{"compound": "orthorhombic GdTeBr", "space_group": "No. 59", "method": "DFT-HSE06", "calculated VBM–CBM gap [eV]": 2.2}
{"compound": "Pt11ZrS24", "space_group": "R-3", "method": "DFT-HSE06", "calculated VBM–CBM gap [eV]": 1.2}